First-principles data

[ωB97X-D3(BJ)] gas-phase addition Rh(Me-amd)(CO)2 + SiH2Cl2 = Rh(Me-amd)(SiH2Cl)Cl(CO)2, Me-amd: N,N'-dimethylacetamidinate (remark: the path may end in a higher isomer of the product): net atomic charge of Rh in the product from Hirshfeld population analysis = 0.33 e
[ωB97X-D3(BJ)] the gas-phase oxidative addition RhCl(CO) + PH3 → RhH(PH2)Cl(CO): net atomic charge of Rh in the product from Hirshfeld population analysis = 0.31 e
[ωB97X-D3(BJ)] gas-phase oxidative addition Rh(EtCp) + HI → RhH(EtCp)I: net atomic charge of Rh in the product from Hirshfeld population analysis = 0.26 e